{"compound": "F-43m InAs(110) on F-43m CuI(110)", "method": "r2SCAN+rVV10", "separation work [J m-2]": 0.88, "smallest atom-to-atom distance between the two slabs [Å]": 2.31, "interface dipole barrier [eV]": 0.01}
{"compound": "Pd2As/4H-SiC(000-1) Schottky junction", "method": "r2SCAN meta-GGA", "interfacial energy per unit area (γ_int) [J m-2]": 1.09}
{"compound": "SnO(001)/YTaO4(001)", "method": "r2SCAN+rVV10 with HSE06 band edges", "valence band offset of the film with respect to the substrate [eV]": 3.75, "conduction band offset of the film with respect to the substrate [eV]": -1.64}
{"compound": "a-HfO2 with a largely disordered IrSr overlayer", "method": "r2SCAN meta-GGA", "remark": "a learned potential made the glass; this method failed its lab check", "WF_eff [eV]": 3.487}